Computed values

Within DFT-r2SCAN, Rh2ZnGe (space group Fm-3m) is found to have an E_f of -0.52 eV per atom.